{"formula": "tetragonal NiMn2N2", "sg": "#139", "xc": "r²SCAN", "modulus of rigidity (G) [GPa]": 104, "E [GPa]": 262, "Poisson's ratio (μ)": 0.26, "D_calc [g cm⁻³]": 6.70, "bulk modulus [GPa]": 176, "universal elastic anisotropy index": 0.44}
{"formula": "tetragonal TiVN", "sg": "#129", "xc": "r²SCAN", "modulus of rigidity (G) [GPa]": 140, "E [GPa]": 351, "Poisson's ratio (μ)": 0.26, "D_calc [g cm⁻³]": 5.69, "bulk modulus [GPa]": 242, "universal elastic anisotropy index": 0.04}
{"formula": "AgIr2O6", "sg": "P-31m", "xc": "r²SCAN", "modulus of rigidity (G) [GPa]": 36.5, "E [GPa]": 97.2, "Poisson's ratio (μ)": 0.33, "D_calc [g cm⁻³]": 8.97, "bulk modulus [GPa]": 78.1, "universal elastic anisotropy index": 2.4}
{"formula": "rhombohedral As10Te3", "sg": "#166", "xc": "r2SCAN+rVV10", "modulus of rigidity (G) [GPa]": 25.5, "E [GPa]": 63.3, "Poisson's ratio (μ)": 0.24, "D_calc [g cm⁻³]": 6.00, "bulk modulus [GPa]": 30.4, "universal elastic anisotropy index": 3.8}
{"formula": "ScZrNiRu", "sg": "Pmmm", "xc": "r²SCAN", "modulus of rigidity (G) [GPa]": 60.0, "E [GPa]": 159, "Poisson's ratio (μ)": 0.33, "D_calc [g cm⁻³]": 7.47, "bulk modulus [GPa]": 152, "universal elastic anisotropy index": 0.09}
{"formula": "cubic NbMnRuSn", "sg": "#216", "xc": "r²SCAN", "modulus of rigidity (G) [GPa]": 50.4, "E [GPa]": 138, "Poisson's ratio (μ)": 0.37, "D_calc [g cm⁻³]": 9.43, "bulk modulus [GPa]": 173, "universal elastic anisotropy index": 2.6}
{"formula": "tetragonal HfTiMoAl", "sg": "#99", "xc": "r²SCAN", "modulus of rigidity (G) [GPa]": 62.0, "E [GPa]": 162, "Poisson's ratio (μ)": 0.31, "D_calc [g cm⁻³]": 8.35, "bulk modulus [GPa]": 139, "universal elastic anisotropy index": 0.06}
{"formula": "tetragonal LaMg2SnN", "sg": "#123", "xc": "r²SCAN", "modulus of rigidity (G) [GPa]": 54.6, "E [GPa]": 133, "Poisson's ratio (μ)": 0.22, "D_calc [g cm⁻³]": 5.13, "bulk modulus [GPa]": 77.5, "universal elastic anisotropy index": 0.97}
{"formula": "tetragonal Ag2AlBS4", "sg": "#82", "xc": "r²SCAN", "modulus of rigidity (G) [GPa]": 23.2, "E [GPa]": 63.6, "Poisson's ratio (μ)": 0.37, "D_calc [g cm⁻³]": 4.25, "bulk modulus [GPa]": 82.6, "universal elastic anisotropy index": 0.42}
{"formula": "rhombohedral Y4Pt2Ag", "sg": "#166", "xc": "r²SCAN", "modulus of rigidity (G) [GPa]": 25.4, "E [GPa]": 69.5, "Poisson's ratio (μ)": 0.37, "D_calc [g cm⁻³]": 8.35, "bulk modulus [GPa]": 85.9, "universal elastic anisotropy index": 0.64}
{"formula": "orthorhombic ScPtAl", "sg": "#62", "xc": "r²SCAN", "modulus of rigidity (G) [GPa]": 37.4, "E [GPa]": 103, "Poisson's ratio (μ)": 0.37, "D_calc [g cm⁻³]": 8.47, "bulk modulus [GPa]": 134, "universal elastic anisotropy index": 2.6}
{"formula": "monoclinic Bi2ScCrO6", "sg": "#14", "xc": "r2SCAN+U", "modulus of rigidity (G) [GPa]": 79.9, "E [GPa]": 208, "Poisson's ratio (μ)": 0.30, "D_calc [g cm⁻³]": 8.22, "bulk modulus [GPa]": 178, "universal elastic anisotropy index": 0.12}